compound	method	remark	0 K thermochemical limit for the reaction [eV]
gas-phase dissociative ionization e⁻ + SiH2(SMe) → SiH(SMe) + H⁺ + 2 e⁻	ωB97M-V//ωB97X-D3(BJ)	not checked against measurements	15.57
reaction ScCl3(C2H4)(g) + e⁻ → ScCl3(g) + C2H4⁺(g) + 2e⁻	ωB97M-V//ωB97X-D3(BJ)	not checked against measurements	11.06